Computed values

formula  space group  case  functional  remark  result
Nb₃CN₂(010)  Immm, No. 71  6.6 Å thick layer  DFT (PBE)  -  mean distance to the nearest neighbour 2.138 Å; distance between the film's outermost nuclei 4.703 Å; shortest distance between two atoms 2.061 Å
rocksalt NiO(001)  -  4.1 Å thick layer  DFT (PBEsol)  not the ground state  mean distance to the nearest neighbour 2.049 Å; distance between the film's outermost nuclei 2.060 Å; shortest distance between two atoms 2.049 Å
MoAl₁₂(001)  Im-3, No. 204  7.6 Å thick layer  DFT (PBE)  -  mean distance to the nearest neighbour 2.690 Å; distance between the film's outermost nuclei 6.328 Å; shortest distance between two atoms 2.654 Å
wurtzite InP(11-20)  P6₃mc, No. 186  4.2 Å thick layer  r2SCAN meta-GGA  -  mean distance to the nearest neighbour 2.485 Å; distance between the film's outermost nuclei 2.495 Å; shortest distance between two atoms 2.485 Å
RbAsF₆(11-20)  R-3, No. 148  7.6 Å thick layer  r2SCAN meta-GGA  -  mean distance to the nearest neighbour 1.890 Å; distance between the film's outermost nuclei 6.525 Å; shortest distance between two atoms 1.732 Å
PdNiAg₂(110)  Pmmm, No. 47  6.9 Å thick layer  DFT (PBE)  -  mean distance to the nearest neighbour 2.655 Å; distance between the film's outermost nuclei 4.700 Å; shortest distance between two atoms 2.491 Å
ScGaN₂(11-20)  R-3m, No. 166  4.6 Å thick layer  DFT-LDA  -  mean distance to the nearest neighbour 2.019 Å; distance between the film's outermost nuclei 3.065 Å; shortest distance between two atoms 1.964 Å
WOS(100)  Cmmm, No. 65  13.8 Å thick layer  DFT (PBEsol)  -  mean distance to the nearest neighbour 2.085 Å; distance between the film's outermost nuclei 13.34 Å; shortest distance between two atoms 1.854 Å
Mg2Cd  Cmcm  (001) surface, 12.6 Å film  DFT (PBE)  -  mean distance to the nearest neighbour 3.078 Å; distance between the film's outermost nuclei 10.55 Å; shortest distance between two atoms 3.045 Å
ZrTiO4  -  (100) film, about 8 Å thick, with Se for the outermost O  DFT (PBE)  -  mean distance to the nearest neighbour 1.970 Å; height between the outermost atoms 9.199 Å; distance from a replaced site to the nearest atom of the rest of the film 2.587 Å
wurtzite GaAs(11-20)  -  8.1 Å thick layer  DFT (PBE)  -  mean distance to the nearest neighbour 2.466 Å; distance between the film's outermost nuclei 6.540 Å; shortest distance between two atoms 2.447 Å
HfZrSe₃Te  Pm, No. 6  sheet, 3-layer  PBE+D3(BJ)  -  mean distance to the nearest neighbour 2.702 Å; height between the outermost atoms 16.02 Å; mean spacing of the layers 6.281 Å
RuCoAl₂(110)  P4/mmm, No. 123  4.1 Å thick layer  DFT (PBEsol)  -  mean distance to the nearest neighbour 2.428 Å; distance between the film's outermost nuclei 2.214 Å; shortest distance between two atoms 2.398 Å
Li2O  Fm-3m  (111) surface, 16.0 Å film  DFT (PBE)  -  mean distance to the nearest neighbour 2.000 Å; distance between the film's outermost nuclei 14.64 Å; shortest distance between two atoms 1.989 Å
FeSnAs(100)  Pmn2₁, No. 31  4.5 Å thick layer  DFT (PBEsol)  doubtful  mean distance to the nearest neighbour 2.261 Å; distance between the film's outermost nuclei 3.012 Å; shortest distance between two atoms 1.992 Å
β-Si₃N₄(0001)  -  4.3 Å thick layer  DFT-LDA  -  mean distance to the nearest neighbour 1.662 Å; distance between the film's outermost nuclei 3.580 Å; shortest distance between two atoms 1.607 Å
Ga2NP  P3m1  (11-20) surface, 3.5 Å film  DFT (PBEsol)  -  mean distance to the nearest neighbour 1.940 Å; distance between the film's outermost nuclei 2.730 Å; shortest distance between two atoms 1.824 Å
MnP-type NiSi(100)  Pnma, No. 62  5.2 Å thick layer  DFT (PBE)  -  mean distance to the nearest neighbour 2.287 Å; distance between the film's outermost nuclei 4.255 Å; shortest distance between two atoms 2.271 Å
CoNiCu  I4mm  (110) surface, 7.1 Å film  DFT (PBE)  -  mean distance to the nearest neighbour 2.423 Å; distance between the film's outermost nuclei 5.337 Å; shortest distance between two atoms 2.379 Å
CuSnO₂  P4mm, No. 99  sheet, 3-layer  PBE+D3(BJ)  -  mean distance to the nearest neighbour 2.025 Å; height between the outermost atoms 10.20 Å; mean spacing of the layers 4.326 Å
PtInGa(110)  F-43m, No. 216  10.9 Å thick layer  DFT (PBEsol)  -  mean distance to the nearest neighbour 2.627 Å; distance between the film's outermost nuclei 9.092 Å; shortest distance between two atoms 2.544 Å
TiWC(11-20)  P3m1, No. 156  4.5 Å thick layer  DFT (PBE)  -  mean distance to the nearest neighbour 2.048 Å; distance between the film's outermost nuclei 3.036 Å; shortest distance between two atoms 2.021 Å
rocksalt LiCl(110)  Fm-3m, No. 225  16.1 Å thick layer  DFT (PBEsol)  doubtful  mean distance to the nearest neighbour 2.454 Å; shortest distance between two atoms 2.350 Å
Fe₃Ni₂(110)  C2/m, No. 12  3.7 Å thick layer  DFT (PBEsol)  -  mean distance to the nearest neighbour 2.302 Å; distance between the film's outermost nuclei 2.450 Å; shortest distance between two atoms 2.290 Å